Task: estimate the r2SCAN+D3(BJ) result for C4H12CuN2O6 in C2/c (remark: without LO-TO splitting).
Answer: highest phonon wavenumber at q = 0 (without LO–TO splitting) 3510 1/cm

Q: What does rev-vdW-DF2 give for SnSiC2 in R3m?
A: The density of states within about 0.2 eV of the Fermi energy is 0.101 states/eV per atom.

Task: estimate the WC result for Al3Mn2Cu in P4/mmm.
Answer: net magnetization 0.7 μB per atom

Task: estimate the PET-OMat-S (machine-learned potential) result for Cu3NiPt4 in P4/mmm (+3% [100] uniaxial strain).
Answer: energy relative to the unstrained structure 4.792 meV atom⁻¹ and stress along the uniaxial loading direction (positive for tension) 3.836 GPa

Q: What does SevenNet-0 (machine-learned potential) give for AgAu3La4 in Pmm2?
A: The E_form is -0.7 eV per atom.

Task: estimate the PBEsol+DMFT result for Co5Ru in P-62m.
Answer: largest local d moment surviving at long times in the paramagnet 0.510 Bohr magnetons, largest instantaneous d-shell moment m_inst 1.563 Bohr magnetons and quasiparticle mass enhancement factor m*/mb 1.783

Task: estimate the rev-vdW-DF2 result for NbVI6 in P-31m (+1.5% uniaxial strain along [11-20], other dimensions held).
Answer: net magnetization 0.3 μB per atom

Task: estimate the MACE-MPA-0 (machine-learned potential) result for Zr4ZnC2Bi in P-6m2.
Answer: V/N 18 Å³/atom

Q: What does GGA-PBEsol give for PtSbSe in Pmn21 (remark: without LO-TO splitting)?
A: The highest phonon wavenumber at q = 0 (without LO–TO splitting) is 210 1/cm.

Q: What does PET-OMat-S+D3(BJ) (machine-learned potential) give for C6H12N2PdS4 in P-1 (P = 1.5 GPa)?
A: The V/N is 10 Å³/atom.

Q: What does r2SCAN0 give for GaIn2BNP3 in P1?
A: The computed lowest direct band-gap energy E_dir is 1.563 eV.

Q: What does LDA give for Hg3CdSe3Te in Amm2?
A: The V/N is 30 Å³/atom.

Q: What does r²SCAN give for VZr2Hf3N6 in P3m1 (+1% (0001) biaxial strain)?
A: The V/N is 11 Å³/atom.

Q: What does PET-OMat-S (machine-learned potential) give for Ir5W in Amm2?
A: The V/N is 15 Å³/atom.

Q: What does TPSS give for InNiLa in P-62m?
A: The density of states within about 0.2 eV of the Fermi energy is 0.790 states/eV per atom.

Task: estimate the SevenNet-l3i5 (machine-learned potential) result for Pb3HgSe2Te2 in Cmmm (+1.2% (010) biaxial strain).
Answer: energy relative to the unstrained structure 3.015 meV atom⁻¹ and average of the two in-plane principal stresses (tension taken as positive) 1.238 GPa

Q: What does r2SCAN+rVV10 give for Pt2MoSe6 in C2/m?
A: The V/N is 23 Å³/atom.

Q: What does r²SCAN give for AlFeBi2O6 in P4/mmm?
A: The net magnetization is 0.5 μB per atom.

Task: estimate the HSE06 result for Ge2BiNbO6 in R3 (remark: doubtful: it includes the strain energy of another functional's geometry).
Answer: E_form -1.6 eV per atom

Q: What does GGA-PBEsol give for Zr4N5 in I4/m (+0.8% (001) biaxial strain)?
A: The density of states within about 0.2 eV of the Fermi energy is 0.194 states/eV per atom, the energy relative to the unstrained structure is 1.624 meV atom⁻¹ and the average of the two in-plane principal stresses (tension taken as positive) is 2.658 GPa.

Task: estimate the HSE06 result for TiVO4 in Pmc21.
Answer: maximum spin magnetic moment on a single atom 0.838 Bohr magnetons

Q: What does PET-OMat-S (machine-learned potential) give for Ni5Mo3 in Pmm2?
A: The bulk modulus B0 is 215 GPa.

Q: What does MACE-MPA-0 (machine-learned potential) give for Ga7Fe5 in I4mm?
A: The bulk modulus B0 is 95 GPa.

Q: What does GGA-PBEsol give for Ge4S3Te in C2/c?
A: The V/N is 21 Å³/atom.